Computed values

Calculations on a (010) slab of SnCu<sub>2</sub>S<sub>3</sub> [Fdd2] (11.4 Å thick film) with r2SCAN+SOC yield an electron affinity of 4.71 eV.

With N12-SX, we obtain for a (010) slab of Mg<sub>3</sub>SSe<sub>2</sub> [Cc] (12.4 Å thick film) an electron affinity of 2.65 eV.

With LDA, we obtain for a (100) slab of PbSbO<sub>2</sub>I [Cmcm] (5.7 Å thick film) an electron affinity of 4.92 eV.

With r²SCAN, we obtain for the (110) surface of ZnPo [F-43m] (20.0 Å film) an electron affinity of 4.16 eV.